Calculated properties

According to r2SCAN+U, Ba3 Hf1 Mn2 O9 [P63/mmc] (at 600 K) has a lattice thermal conductivity of 3.2 W/(m K), an isotopically pure lattice thermal conductivity of 3.2 W/(m K), a lattice thermal conductivity in 100 nm grains of 2.5 W/(m K), a lattice thermal diffusivity of 1.1 mm²/s, an isochoric heat capacity of 2.93 MJ/(m³ K) and a heat capacity weighted anharmonic linewidth percent of frequency of 3.0.

According to r²SCAN, yttrium oxide fluoride (YOF) [Pnma] (at 600 K) has a lattice thermal conductivity (a) of 2.6 W/(m K), a lattice thermal conductivity (b) of 4.9 W/(m K) and a lattice thermal conductivity (c) of 4.9 W/(m K).

At the r²SCAN level, Cu1 La2 S5 Ti1 [Cmc21] (at 600 K) shows a lattice thermal conductivity of 1.5 W/(m K), an isotopically pure lattice thermal conductivity of 1.5 W/(m K), a lattice thermal conductivity in 100 nm grains of 1.2 W/(m K), a lattice thermal diffusivity of 0.75 mm²/s, an isochoric heat capacity of 1.96 MJ/(m³ K) and a heat capacity weighted anharmonic linewidth percent of frequency of 4.5.

According to r²SCAN, Ge2 La6 Ni1 S14 [P3] (at 600 K) has a lattice thermal conductivity of 0.90 W/(m K), an isotopically pure lattice thermal conductivity of 0.90 W/(m K), a lattice thermal conductivity in 100 nm grains of 0.75 W/(m K), a lattice thermal diffusivity of 0.52 mm²/s, an isochoric heat capacity of 1.72 MJ/(m³ K) and a heat capacity weighted anharmonic linewidth percent of frequency of 5.6.

At the r2SCAN+rVV10 level, potassium lanthanum sulfide (KLaS2) [R-3m] (at 600 K) shows a lattice thermal conductivity of 2.0 W/(m K), an isotopically pure lattice thermal conductivity of 2.0 W/(m K), a lattice thermal conductivity in 100 nm grains of 1.6 W/(m K), a lattice thermal diffusivity of 1.4 mm²/s, an isochoric heat capacity of 1.43 MJ/(m³ K) and a heat capacity weighted anharmonic linewidth percent of frequency of 3.9.

At the r²SCAN level, As1 P1 Rh1 [P21/c] (at 600 K) shows a lattice thermal conductivity (a) of 16 W/(m K), a lattice thermal conductivity (b) of 18 W/(m K) and a lattice thermal conductivity (c) of 17 W/(m K).

According to r²SCAN, Ge1 Hf2 [I4/mcm] (at 600 K) (remark: metallic, and in good metals electrons carry most of the heat; by r2SCAN, their part is 31 W/(m K) at 300 K; the lattice part leaves out scattering by electrons, so may be too high) has a lattice thermal conductivity (a) of 8.9 W/(m K), a lattice thermal conductivity (b) of 8.9 W/(m K) and a lattice thermal conductivity (c) of 12 W/(m K).

According to r2SCAN+rVV10, 2H-gallium(III) antimonide (at 300 K) has a lattice thermal conductivity (a) of 31 W/(m K), a lattice thermal conductivity (b) of 31 W/(m K) and a lattice thermal conductivity (c) of 27 W/(m K). In the lab, GaSb (zincblende, F-43m) shows a thermal conductivity of 33 W/(m K) (298 K) and a thermal conductivity of 0.35 W/(cm K) (300 K).

At the r²SCAN level, La1 P1 S1 [Pnma] (at 300 K) (remark: metallic, and in good metals electrons carry most of the heat; the lattice part leaves out scattering by electrons, so may be too high) shows a lattice thermal conductivity of 6.7 W/(m K), an isotopically pure lattice thermal conductivity of 6.7 W/(m K), a lattice thermal conductivity in 100 nm grains of 4.7 W/(m K), a lattice thermal diffusivity of 4.0 mm²/s, an isochoric heat capacity of 1.67 MJ/(m³ K) and a heat capacity weighted anharmonic linewidth percent of frequency of 1.2.

According to r²SCAN, sulvanite-type copper tantalum sulfide (at 300 K) has a lattice thermal conductivity of 4.9 W/(m K), an isotopically pure lattice thermal conductivity of 5.0 W/(m K), a lattice thermal conductivity in 100 nm grains of 2.7 W/(m K), a lattice thermal diffusivity of 2.7 mm²/s, an isochoric heat capacity of 1.81 MJ/(m³ K) and a heat capacity weighted anharmonic linewidth percent of frequency of 2.4.

At the r²SCAN level, Ag2 Cd1 S2 Se2 Si1 [Fmm2] (at 300 K) shows a lattice thermal conductivity (a) of 0.66 W/(m K), a lattice thermal conductivity (b) of 0.63 W/(m K) and a lattice thermal conductivity (c) of 0.45 W/(m K).

At the r2SCAN+U level, Mn1 O6 Te1 Y1 [C2/c] (at 300 K) shows a lattice thermal conductivity (a) of 8.4 W/(m K), a lattice thermal conductivity (b) of 8.7 W/(m K) and a lattice thermal conductivity (c) of 6.8 W/(m K).

According to r²SCAN, In1 O6 Ru1 Sr2 [P21/c] (at 600 K) has a lattice thermal conductivity (a) of 2.0 W/(m K), a lattice thermal conductivity (b) of 2.0 W/(m K) and a lattice thermal conductivity (c) of 2.1 W/(m K).

According to r2SCAN+U, Ni1 O6 U2 [P321] (at 600 K) has a lattice thermal conductivity (a) of 2.7 W/(m K), a lattice thermal conductivity (b) of 2.7 W/(m K) and a lattice thermal conductivity (c) of 3.7 W/(m K).

According to r²SCAN, Mg1 O6 Rh2 Sn1 [R3] (at 600 K) has a lattice thermal conductivity of 11 W/(m K), an isotopically pure lattice thermal conductivity of 11 W/(m K), a lattice thermal conductivity in 100 nm grains of 6.4 W/(m K), a lattice thermal diffusivity of 3.1 mm²/s, an isochoric heat capacity of 3.49 MJ/(m³ K) and a heat capacity weighted anharmonic linewidth percent of frequency of 1.6.

At the r²SCAN level, As4 Be1 Cd1 Si2 [I-4] (at 600 K) shows a lattice thermal conductivity (a) of 7.7 W/(m K), a lattice thermal conductivity (b) of 7.7 W/(m K) and a lattice thermal conductivity (c) of 6.2 W/(m K).

According to r2SCAN+U, Mg14NiMnO16 [Pmmm] (at 300 K) has a lattice thermal conductivity (a) of 30 W/(m K), a lattice thermal conductivity (b) of 31 W/(m K) and a lattice thermal conductivity (c) of 27 W/(m K).

At the r²SCAN level, Ge1 Zr3 [P42/n] (at 300 K) (remark: metallic, and in good metals electrons carry most of the heat; the lattice part leaves out scattering by electrons, so may be too high) shows a lattice thermal conductivity of 4.4 W/(m K), an isotopically pure lattice thermal conductivity of 4.5 W/(m K), a lattice thermal conductivity in 100 nm grains of 2.9 W/(m K), a lattice thermal diffusivity of 2.3 mm²/s, an isochoric heat capacity of 1.87 MJ/(m³ K) and a heat capacity weighted anharmonic linewidth percent of frequency of 0.59.

According to r²SCAN, neodymium oxytelluride (Nd2O2Te) [I4/mmm] (at 600 K) has a lattice thermal conductivity of 3.3 W/(m K), an isotopically pure lattice thermal conductivity of 3.3 W/(m K), a lattice thermal conductivity in 100 nm grains of 2.8 W/(m K), a lattice thermal diffusivity of 1.8 mm²/s, an isochoric heat capacity of 1.87 MJ/(m³ K) and a heat capacity weighted anharmonic linewidth percent of frequency of 3.1.

According to r²SCAN, LaP5 [P21/m] (at 300 K) has a lattice thermal conductivity of 2.5 W/(m K), an isotopically pure lattice thermal conductivity of 2.5 W/(m K), a lattice thermal conductivity in 100 nm grains of 1.9 W/(m K), a lattice thermal diffusivity of 1.5 mm²/s, an isochoric heat capacity of 1.63 MJ/(m³ K) and a heat capacity weighted anharmonic linewidth percent of frequency of 1.6.

According to r²SCAN, Cu4ZnFeGe2S8 [Amm2] (at 600 K) has a lattice thermal conductivity (a) of 4.0 W/(m K), a lattice thermal conductivity (b) of 4.0 W/(m K) and a lattice thermal conductivity (c) of 3.6 W/(m K).

At the r²SCAN level, magnesium wolframate (MgWO4) [P2/c] (at 300 K) shows a lattice thermal conductivity of 6.5 W/(m K), an isotopically pure lattice thermal conductivity of 6.6 W/(m K), a lattice thermal conductivity in 100 nm grains of 4.5 W/(m K), a lattice thermal diffusivity of 2.7 mm²/s, an isochoric heat capacity of 2.45 MJ/(m³ K) and a heat capacity weighted anharmonic linewidth percent of frequency of 1.9.

According to r2SCAN+U, corundum-type Co4Nb2O9 (at 300 K) has a lattice thermal conductivity of 4.5 W/(m K), an isotopically pure lattice thermal conductivity of 4.5 W/(m K), a lattice thermal conductivity in 100 nm grains of 3.3 W/(m K), a lattice thermal diffusivity of 1.5 mm²/s, an isochoric heat capacity of 2.98 MJ/(m³ K) and a heat capacity weighted anharmonic linewidth percent of frequency of 3.3.

According to r2SCAN+rVV10, Be1 Te2 Zn1 [Pmn21] (at 300 K) has a lattice thermal conductivity of 17 W/(m K), an isotopically pure lattice thermal conductivity of 18 W/(m K), a lattice thermal conductivity in 100 nm grains of 7.1 W/(m K), a lattice thermal diffusivity of 11 mm²/s, an isochoric heat capacity of 1.49 MJ/(m³ K) and a heat capacity weighted anharmonic linewidth percent of frequency of 0.62.